bare m-HfO<sub>2</sub>(001) surface, C atom (bonded to 2 C and O) of intact adsorbed hexafluoroacetylacetone (enol), at a coverage of 0.95/nm² by HSE06 ΔSCF on r2SCAN+rVV10 geometries (remark: not checked against measurements; the surface is metastable, as it has a lower form; at best metastable, as a reacted form is lower; a bond of the surface opens) => core-level C 1s binding-energy shift (relative to C bonded to O and 2 C in gaseous Hhfac, 1.23, 1.43 and 1.54 Å from its heavy neighbours) -2.04 eV
SiO<sub>2</sub>/4H-SiC structure (polar faces) after nitridation, C atom (bonded to 1 H at 1.09 Å and 3 Si at 1.98 to 2.02 Å; 4.5 Å from the defect's centre; 0.5 Å into the amorphous SiO2 from the interface at the Si face (0001) of 4H-SiC) at an O vacancy with added 2 H (charge 0; 1.3 Å into the amorphous SiO2 from the interface at the Si face (0001) of 4H-SiC) in a stack by PBEsol ΔSCF on HSE06 geometries (remark: atoms' shifts narrowly missed their lab check; one small model of the interface; includes this model's interface dipole) => core-level C 1s binding-energy shift (relative to the mean line inside the 4H-SiC without the defect) 0.40 eV, initial-state part of the C 1s shift (relative to the mean line inside the 4H-SiC without the defect) 0.59 eV, final-state (screening) part of the C 1s shift (relative to the mean line inside the 4H-SiC without the defect) -0.19 eV
bare W(110) surface, C atom (bonded to H, 2 C and Ru, and to W of the surface) of intact adsorbed (benzene)(1,3-cyclohexadiene)ruthenium, at a coverage of 0.88/nm² by RPBE ΔSCF on r2SCAN+rVV10 geometries (remark: not checked against measurements; partly dissociated, with a bond stretched by over 18%) => core-level C 1s binding-energy shift (relative to C bonded to H, 2 C and Ru in gaseous Ru(C6H6)(chd), a mean over 6 such atoms, after adding the adsorbate-free surface's work function) -1.07 eV
bare m-ZrO<sub>2</sub>(-111) surface, C atom (bonded to 2 H, C and Zn) of intact adsorbed ZnEt2, at a coverage of 0.75/nm² by PBEsol ΔSCF on r2SCAN+rVV10 geometries (remark: not checked against measurements) => core-level C 1s binding-energy shift (relative to C bonded to 2 H, C and Zn in gaseous ZnEt2) -0.78 eV
pristine wurtzite ZnO(10-10), C atom (in C6H18N3Zr; bonded to 3 H and N; one of 6 alike) of the adsorbed product of the step Zr(NMe2)4 → Zr(NMe2)3* + NMe2*, at a coverage of 0.75/nm² by r2SCAN ΔSCF on r2SCAN+rVV10 geometries (remark: not checked against measurements; the product may have lower forms) => core-level C 1s binding-energy shift (relative to C bonded to 3 H and N in gaseous Zr(NMe2)4, a mean over 8 such atoms) 0.35 eV, initial-state part of the C 1s shift (relative to C bonded to 3 H and N in gaseous Zr(NMe2)4, a mean over 8 such atoms) 1.26 eV, final-state (screening) part of the C 1s shift (relative to C bonded to 3 H and N in gaseous Zr(NMe2)4, a mean over 8 such atoms) -0.91 eV
clean β-Si<sub>3</sub>N<sub>4</sub>(0001) slab, C atom (in C6H18N3Ti; bonded to 3 H and N; one of 6 alike) of reacted Ti(NMe2)4 (split into C6H18N3Ti (on N and Si) and C2H6N (on Si)), at a coverage of 0.67/nm² by HSE06 ΔSCF on r2SCAN+rVV10 geometries (remark: not checked against measurements; the surface is metastable, as it has a lower form; other products may be lower) => core-level C 1s binding-energy shift (relative to C bonded to 3 H and N in gaseous Ti(NMe2)4, a mean over 8 such atoms) 0.28 eV
bare Mo(110) surface, C atom (bonded to 3 H and Si) of intact adsorbed SiMeCl3, at a coverage of 0.89/nm² by PBEsol ΔSCF on r2SCAN+rVV10 geometries (remark: not checked against measurements; at best metastable, as a reacted form is lower) => core-level C 1s binding-energy shift (relative to C bonded to 3 H and Si in gaseous SiMeCl3, after adding the adsorbate-free surface's work function) -1.27 eV
(0001) face of ruthenium with 25% of its hcp hollows filled by oxygen in a 2×2 superstructure, C atom (in C2H6N; bonded to 3 H and N; C-N 1.47 Å) of the adsorbed product of the step Hf(NMe2)4 → Hf(NMe2)3* + NMe2*, at a coverage of 0.99/nm² by RPBE ΔSCF on r2SCAN+rVV10 geometries (remark: not checked against measurements; the product may have lower forms) => core-level C 1s binding-energy shift (relative to C bonded to 3 H and N in gaseous Hf(NMe2)4, a mean over 8 such atoms, after adding the adsorbate-free surface's work function) -0.58 eV
bare Pt(111), C atom (in CO; bonded to O, and to 3 Pt of the surface; one of 2 alike) of the adsorbed product of the step Co(C5H5)(CO)* → Co(C5H5)* + CO* (earlier: CoCp(CO)2 dissociates at its bond to CO), coverage 0.94 per nm² by r2SCAN ΔSCF on r2SCAN+rVV10 geometries (remark: not checked against measurements; the program warned about the relaxation's electronic state; the product may have lower forms) => core-level C 1s binding-energy shift (relative to C bonded to O and Co in gaseous CoCp(CO)2, after adding the adsorbate-free surface's work function) -1.28 eV, initial-state part of the C 1s shift (relative to C bonded to O and Co in gaseous CoCp(CO)2, after adding the adsorbate-free surface's work function) 1.65 eV, final-state (screening) part of the C 1s shift (relative to C bonded to O and Co in gaseous CoCp(CO)2, after adding the adsorbate-free surface's work function) -2.93 eV
clean 4H-SiC (11-20), C atom (bonded to 3 H and N; one of 8 alike) of intact adsorbed Hf(NMe2)4, at a coverage of 0.93/nm² by PBEsol ΔSCF on r2SCAN+rVV10 geometries (remark: not checked against measurements; partly dissociated, with a bond stretched by over 18%) => core-level C 1s binding-energy shift (relative to C bonded to 3 H and N in gaseous Hf(NMe2)4, a mean over 8 such atoms) 0.55 eV
low-cristobalite SiO<sub>2</sub> (101) facet terminated by single silanols at 4.9/nm², C atom (in a molecule with no bond to the surface; bonded to H, 2 C and Ir; one of 8 alike) of intact adsorbed (1,3-cyclohexadiene)(methylcyclopentadienyl)iridium, at a coverage of 0.61/nm² by r2SCAN ΔSCF on r2SCAN+rVV10 geometries (remark: not checked against measurements) => core-level C 1s binding-energy shift (relative to C bonded to H, 2 C and Ir in gaseous Ir(MeCp)(chd), a mean over 8 such atoms) 0.06 eV, initial-state part of the C 1s shift (relative to C bonded to H, 2 C and Ir in gaseous Ir(MeCp)(chd), a mean over 8 such atoms) 0.65 eV, final-state (screening) part of the C 1s shift (relative to C bonded to H, 2 C and Ir in gaseous Ir(MeCp)(chd), a mean over 8 such atoms) -0.59 eV
bare Ir(111) surface, C atom (bonded to 3 H and N; one of 8 alike) of intact adsorbed Zr(NMe2)4, at a coverage of 0.98/nm² by PBEsol ΔSCF on r2SCAN+rVV10 geometries (remark: not checked against measurements) => core-level C 1s binding-energy shift (relative to C bonded to 3 H and N in gaseous Zr(NMe2)4, a mean over 8 such atoms, after adding the adsorbate-free surface's work function) -0.61 eV
hydroxylated (010) face of beta-Ga<sub>2</sub>O<sub>3</sub> bearing 5.8 terminal and 5.8 bridging OH groups per square nanometer, C atom (in C9H24HfN3; bonded to 3 H and N; one of 3 alike) of the adsorbed product of the step O-H* + Hf(NEtMe)4 → O-Hf(NEtMe)3* + HNEtMe, at a coverage of 0.73/nm² by HSE06 ΔSCF on r2SCAN+rVV10 geometries (remark: not checked against measurements; the product may have lower forms) => core-level C 1s binding-energy shift (relative to C bonded to 3 H and N in gaseous Hf(NEtMe)4, a mean over 4 such atoms) -1.02 eV
hydroxylated α-Al<sub>2</sub>O<sub>3</sub>(0001) slab carrying 15.3 bridging OH groups per square nanometer of surface, C atom (in C10H24N3W; bonded to 3 H and C; one of 6 alike) of the adsorbed product of the step O-H* + W(NtBu)2(NMe2)2 → O-W(NtBu)2(NMe2)* + HNMe2, at a coverage of 0.73/nm² by PBEsol ΔSCF on r2SCAN+rVV10 geometries (remark: not checked against measurements; the product may have lower forms) => core-level C 1s binding-energy shift (relative to C bonded to 3 H and C in gaseous W(NtBu)2(NMe2)2) -1.31 eV
bare, unpassivated (100) MgO, C atom (in a molecule with no bond to the surface; bonded to 3 H and Si; one of 6 alike) of intact adsorbed SiMe3(NHSiMe3), at a coverage of 0.71/nm² by r2SCAN ΔSCF on r2SCAN+rVV10 geometries (remark: not checked against measurements) => core-level C 1s binding-energy shift (relative to C bonded to 3 H and Si in gaseous SiMe3(NHSiMe3)) -0.76 eV, initial-state part of the C 1s shift (relative to C bonded to 3 H and Si in gaseous SiMe3(NHSiMe3)) 0.23 eV, final-state (screening) part of the C 1s shift (relative to C bonded to 3 H and Si in gaseous SiMe3(NHSiMe3)) -0.99 eV
fluorinated anatase TiO2(101), with 5.2 terminal F and 5.2 bridging F per nm², C atom (bonded to O and 2 C; one of 2 alike) of intact adsorbed acetylacetone (enol), coverage 0.86 per nm² by r2SCAN ΔSCF on r2SCAN+rVV10 geometries (remark: not checked against measurements; a bond of the surface opens) => core-level C 1s binding-energy shift (relative to C bonded to O and 2 C in gaseous Hacac, C-O 1.25 Å, C-C 1.43 to 1.50 Å) 1.24 eV, initial-state part of the C 1s shift (relative to C bonded to O and 2 C in gaseous Hacac, C-O 1.25 Å, C-C 1.43 to 1.50 Å) 2.60 eV, final-state (screening) part of the C 1s shift (relative to C bonded to O and 2 C in gaseous Hacac, C-O 1.25 Å, C-C 1.43 to 1.50 Å) -1.36 eV
bare Cu(111) surface, C atom (bonded to H, 2 C and Ru; one of 5 alike) of intact adsorbed RuCpEt(CO)2, at a coverage of 1.14/nm² by RPBE ΔSCF on r2SCAN+rVV10 geometries (remark: not checked against measurements; a charge-transfer final state, so the main line may lie higher) => core-level C 1s binding-energy shift (relative to C bonded to H, 2 C and Ru in gaseous RuCpEt(CO)2, after adding the adsorbate-free surface's work function) -0.80 eV
OH/H-terminated Si(100)-(2×1) (one of each per dimer, all OH on the same side of the dimer row), C atom (bonded to 3 H and C; one of 4 alike) of intact adsorbed Hf(NEtMe)4, at a coverage of 0.42/nm² by r2SCAN ΔSCF on r2SCAN+rVV10 geometries (remark: not checked against measurements; the surface is metastable, as it has a lower form; at best metastable, as a reacted form is lower) => core-level C 1s binding-energy shift (relative to C bonded to 3 H and C in gaseous Hf(NEtMe)4) -0.64 eV, initial-state part of the C 1s shift (relative to C bonded to 3 H and C in gaseous Hf(NEtMe)4) 0.11 eV, final-state (screening) part of the C 1s shift (relative to C bonded to 3 H and C in gaseous Hf(NEtMe)4) -0.75 eV
bare, unpassivated (10-10) AlN, C atom (in C4F3; bonded to F and C, and to Al of the surface) of reacted hexafluorobutadiene (split into 3 × F (on Al) and C4F3 (on Al and N)), at a coverage of 1.08/nm² by HSE06 ΔSCF on r2SCAN+rVV10 geometries (remark: not checked against measurements; other products may be lower) => core-level C 1s binding-energy shift (relative to C bonded to 2 F and C in gaseous C4F6) -5.94 eV
cubic diamond (C), defect pair of a substitutional sulfur dopant and a substitutional sulfur dopant (SC–SC), charge 0, atom: C with 3 C at 1.48 to 1.54 Å and 1 S at 1.72 Å, 1.7 Å from the defect by r2SCAN ΔSCF (remark: such values missed their lab check; one k-point can split like atoms by about 0.3 eV) => core-level C 1s binding-energy shift (relative to the perfect crystal) -0.99 eV, initial-state part of the C 1s shift (relative to the perfect crystal) -0.49 eV, final-state (screening) part of the C 1s shift (relative to the perfect crystal) -0.50 eV
Si<sub>0.5</sub>Ge<sub>0.5</sub>(100)-(2×1):H with one H per dimer atom, C atom (in C4H9O; bonded to O and 3 C) of reacted tBuOH (split into C4H9O (on Si) and H (on Ge)), at a coverage of 0.82/nm² by r2SCAN ΔSCF on r2SCAN+rVV10 geometries (remark: not checked against measurements; one random arrangement of the alloy; other products may be lower) => core-level C 1s binding-energy shift (relative to C bonded to O and 3 C in gaseous tBuOH) -0.86 eV, initial-state part of the C 1s shift (relative to C bonded to O and 3 C in gaseous tBuOH) 0.71 eV, final-state (screening) part of the C 1s shift (relative to C bonded to O and 3 C in gaseous tBuOH) -1.57 eV
bixbyite (Ia-3) In<sub>2</sub>O<sub>3</sub> with a hydroxylated (111) face carrying bridging OH at an areal density of 3.4 nm⁻², C atom (in C4H12NSi; bonded to 2 H, N and C; one of 2 alike) of the adsorbed product of the step O-H* + SiH2(NEt2)2 → O-SiH2(NEt2)* + HNEt2, at a coverage of 0.56/nm² by r2SCAN ΔSCF on r2SCAN+rVV10 geometries (remark: not checked against measurements; the product may have lower forms) => core-level C 1s binding-energy shift (relative to C bonded to 2 H, N and C in gaseous SiH2(NEt2)2) -1.17 eV, initial-state part of the C 1s shift (relative to C bonded to 2 H, N and C in gaseous SiH2(NEt2)2) -0.07 eV, final-state (screening) part of the C 1s shift (relative to C bonded to 2 H, N and C in gaseous SiH2(NEt2)2) -1.10 eV
bare TiN(100), C atom (in C10H24N3W; bonded to 3 H and C; one of 6 alike) of the adsorbed product of the step W(NtBu)2(NMe2)2 → W(NtBu)2(NMe2)* + NMe2*, coverage 0.86 per nm² by r2SCAN ΔSCF on r2SCAN+rVV10 geometries (remark: not checked against measurements; the product may have lower forms; the hole is probably overscreened in this small cell) => core-level C 1s binding-energy shift (relative to C bonded to 3 H and C in gaseous W(NtBu)2(NMe2)2, after adding the adsorbate-free surface's work function) -1.63 eV, final-state (screening) part of the C 1s shift (relative to C bonded to 3 H and C in gaseous W(NtBu)2(NMe2)2, after adding the adsorbate-free surface's work function) -1.57 eV